According to r2SCAN+rVV10, MgHg2ZnSe4 in I-4 has a mass density of 6.34 g/cc, a formation energy ΔE_cp relative to the most competing phases of 30 meV/atom and a cohesion energy of 2.65 eV/atom. At the r2SCAN+D4 level, monoclinic Bi2HgO4 in C2/m, No. 12 shows a mass density of 9.42 g/cc.